Calculated properties

Cu3 In1 Pd4 Sn1 (#8) / r2SCAN meta-GGA / average distance from Sn to its 12 nearest neighbors: 2.781 Å / average distance from In to its 12 nearest neighbors: 2.779 Å
Cu6 In1 Pd6 Sn2 (#12) / r2SCAN meta-GGA / average distance from Sn to its 12 nearest neighbors: 2.766 Å / average distance from In to its 12 nearest neighbors: 2.772 Å
Ag21 Al2 Sn1 (#71) / DFT (PBEsol) / average distance from Sn to its 12 nearest neighbors: 2.922 Å
Fe5GaSn2 (Cmmm) / DFT (PBEsol) / average distance from Sn to its 12 nearest neighbors: 2.724 Å